First-principles data

At the r2SCAN+U level, Ca6NpO8 (Fm-3m) shows an energy above the convex hull of 77 meV per atom and a volumetric mass density of 4.43 g/cc. At the r2SCAN+rVV10 level, C7H7CuNO6 (C2/c) shows an in-plane me* of 5.6 m_e, an electron DOS effective mass of 2.5 m_e, a conduction band effective density of states Nc at 300 K of 1e+20 cm^-3, a separation between the lowest conduction band and the next one of the same spin of 0.06 eV, an energy of the opposite-spin conduction band minimum above the CBM of 1.08 eV and an effective hole mass of 13 m_e. At the r2SCAN+U shifted to the HSE06 gap level, CsUI6 (R-3) shows a static index of refraction (electronic only) of 2.15, an optical permittivity ε_opt of 4.61, a n(589 nm) of 2.19, a long-wavelength birefringence of 0.027, a 589 nm birefringence of 0.498 and a lowest photon energy with direct absorption coefficient α_dir ≥ 1 μm⁻¹ of 1.89 eV. At the r2SCAN+U level, Th3PuO8 (R-3m) shows a calculated VBM–CBM gap of 1.90 eV. At the DFT-r2SCAN level, RhSbO4 (I41md) shows a hole effective mass in the ab plane of 3.0 m_e and an effective hole mass along the crystallographic c axis of 4.9 m_e. According to DFT-r2SCAN, AcBeZrN3 (P21/m) has a Vzz(Zr) of 6.47 ×10²¹ V/m², a Zr-site field-gradient asymmetry parameter of 0.95, a Zr quadrupolar coupling constant CQ (absolute value) of 27.5 MHz and a highest Zr NQR frequency of 7.34 MHz. At the r2SCAN shifted to the HSE06 gap level, SrVHO2 (P4/mmm) shows a calculated onset energy in excess of the band gap Eg of 1.42 eV, a lowest photon energy with direct absorption coefficient α_dir ≥ 10 μm⁻¹ of 3.73 eV, an α_dir(589 nm) of 0.00 per μm and a photovoltaic efficiency limit of a 0.5 μm film from direct optical transitions of 1.4 %. At the DFT-r2SCAN level, Ba5Au2 (C2/c) shows a N_5d(EF) of Ba in states/(eV·Ba atom) of 1.13 and a N_5d(EF) of Au in states/(eV·Au atom) of 0.036. At the DFT-r2SCAN level, ordered Zr0.5Ti0.5Sb0.5As0.5 (P-6m2) shows a volume of 20.8 Å^3/atom. According to DFT-r2SCAN, LaMgPd4 (F-43m) has a CIELAB lightness of 81, a colour parameter a* of -6, a b* value of 9 and a C* (CIELAB color) of 11. According to DFT-r2SCAN, ZnAl3 (R-3m) has a wavelength of the dip in R(λ) of 660 nm and a reflectance at the dip of 84 %. At the DFT-r2SCAN level, MnCoNiSb (F-43m) shows a Mn atomic magnetic moment μ(Mn) of 3.83 μB, a Co atomic magnetic moment μ(Co) of 1.61 μB, a Ni atomic magnetic moment μ(Ni) of 0.55 μB and a Sb atomic magnetic moment μ(Sb) of 0.05 μB.